Calculated properties

At the DFT-PBEsol level, MgAg<sub>2</sub>TiSe<sub>4</sub> (100) in I-4 (8.9 Å thin film) shows an ionisation energy of 5.95 eV.

At the DFT-HSE06 level, the (100) surface of AgGaTe2 in P21/c (7.6 Å film) shows an ionisation energy of 5.44 eV.

According to AM05, a (100)-oriented slab of BaCdBiF (thickness: approx. 9 Å, indexing: ordered cell) has an ionisation energy of 2.56 eV.

At the WC level, neutral Va<sub>I</sub> in a sheet of YInI<sub>6</sub> (32-atom simulation cell) shows an ionisation energy of 4.93 eV.

At the rev-vdW-DF2 level, a two-dimensional crystal of ordered HfS<sub>1.5</sub>Te<sub>0.5</sub> in C2/m (N = 4 layers) shows an ionisation energy of 5.14 eV.

According to HSEsol, neutral Va<sub>Br</sub> in a sheet of CdMn<sub>2</sub>Br<sub>6</sub> (36-atom simulation cell) has an ionisation energy of 3.60 eV.

According to HSE12s+SOC, a sheet of FeC6Sn2N6 in P-3 (2 layers) has an ionisation energy of 6.49 eV.

According to vdW-DF2, Li<sub>3</sub>LaAs<sub>2</sub> (10-10) in P-3m1 (11.2 Å thin film) has an ionisation energy of 4.27 eV.

According to DFT-r2SCAN, ordered GaP<sub>0.2</sub>Sb<sub>0.8</sub> (100) in Imm2 (4.2 Å thin film) has an ionisation energy of 5.18 eV.

At the DFT-HSE06 level, ordered Cd<sub>0.6</sub>Hg<sub>0.4</sub>Te (100) in Imm2 (9.2 Å thin film) shows an ionisation energy of 5.60 eV.

According to DFT-HSE06, In<sub>3</sub>Al<sub>2</sub>N<sub>4</sub>As (11-20) in R3m (5.3 Å thin film) has an ionisation energy of 5.32 eV.

According to DFT-r2SCAN, S substituting for Se (site 1 of 3) in a sheet of W2Se3Te (16.7% S) (remark: doubtful) has an ionisation energy of 5.42 eV.